DFT (r2SCAN) run on CoGa2Al in Cmcm finished: largest atomic magnetic moment = 0.65 Bohr magnetons, saturation magnetic polarisation J_s = 0.00 T, magnitude of the spin polarisation of the Fermi-level density of states = 0.00 %, energy change from FM to the most stable non-FM ordering = -9 meV per magnetic atom
DFT (r2SCAN) run on epsilon-InNi(20-21) surface, spin polarisation off finished: surface energy γ = 1.33 J/m^2